Task: estimate the r2SCAN with semicore states result for a Zn atom (bonded to 4 O at 1.92 to 2.17 Å) in amorphous InGaZnO4 quenched at 270 K/ps (defect-free, quenched sample 1) (remark: such values missed their lab check; a learned potential made the glass).
Answer: nuclear quadrupole coupling constant C_Q of ⁶⁷Zn 28.8 MHz

Task: estimate the r2SCAN result for a-In-Ga-Zn-O (In:Ga:Zn = 1:4:1) containing an H_i defect (charge -1, with H bonded to Ga at 1.57 Å, Ga at 1.81 Å, and 2.25 Å from the nearest O) (remark: a learned potential made the glass; this method's wavenumbers just missed their lab check).
Answer: highest harmonic vibrational frequency of H 1956 cm^-1 and Bader net charge on hydrogen -0.45 e

Task: estimate the rev-vdW-DF2 result for the bond scission of adsorbed CH2C(O)CHC(CH2)O that gives CH2C(O)CHC(CH)O* and H* on molybdenum (111).
Answer: C-H bond length in the transition state (breaking bond) 1.63 Å, ν_imag of the transition state (magnitude, slab frozen) 1079 cm^-1, q_ads(TS), net Bader charge -2.10 e and zero-point energy correction to the forward activation energy -0.17 eV

Task: estimate the ωB97M-V/SMD//B3LYP-D4 result for the reaction of the silicon oxynitride model cluster Si(OSiH3)3-NHSiH3 with HF in water to break the Si–N bond (3 further explicit waters, etchant at 1 mol/L, associative path) (remark: this method missed its lab check).
Answer: complexation free energy at 25 °C (reactant complex minus separated reactants) 30.5 kJ/mol, G(TS1) − G(separated reactants) for Si–F bond formation with H transfer at 25 °C 57.9 kJ/mol, G(first intermediate, adduct) − G(separated reactants) at 25 °C 51.9 kJ/mol, Gibbs free energy change from the isolated reactants to the second transition state (hydrogen transfer) at 25 °C 52.4 kJ/mol, relative free energy at 25 °C of the adduct formed as the second intermediate, with the sum of the isolated reactants set to zero -3.1 kJ/mol and ΔG(TS3, Si–N cleavage) vs. separated reactants at 25 °C 14.4 kJ/mol

Q: What does ωB97X-D3(BJ) give for gaseous MoHCl3⁺ (doublet, cation of: trichlorohydridomolybdenum)?
A: The zero-point energy correction is 0.305 eV, the harmonic frequency of the softest vibrational mode is 58 cm^-1 and the highest vibrational frequency in the harmonic approximation is 2119 cm^-1.

Task: estimate the transition-state theory on r2SCAN+rVV10 result for the reaction RuCp2 → C10H9Ru* + H* (by C-H scission, with the H going to the surface's N; RuCp2 = bis(cyclopentadienyl)ruthenium) at a full inhibitor layer of acetic acid (bound by AcOH → C2H3O2* + ½ H2; 5.6 per nm²), less one molecule per cell, on bare TiN(100) (1.78 nm² cell, gas at 10 Pa) (remark: not checked against measurements; the product can fall back, so it assumes a further step that takes 1 s; with estimated vibrations).
Answer: log10(r_net / s⁻¹) per site at 150 °C, competing reactions neglected -17.7, log10(r_net / s⁻¹) per site at 250 °C, competing reactions neglected -16.5 and log10(r_net / s⁻¹) per site at 350 °C, competing reactions neglected -15.7

Task: estimate the r2SCAN+rVV10 result for polar orthorhombic HfO2 (S.G. 29, Pca21), 6.25% O site vacancies, uncompensated (stress-free, Hf32O60 cell, uniform polarization reversal through the tetragonal structure).
Answer: anion switching displacement relative to the cations (mean) 0.637 Å and effective charge per anion over the polarisation reversal path -1.94 e

Task: estimate the ωB97M(2)//PBE0-D3(BJ) result for the gas-phase reaction Y(tBu)3 → Y(tBu)2 + tBu (remark: not checked against measurements).
Answer: bond dissociation energy at 298 K (as an enthalpy) 238.9 kJ/mol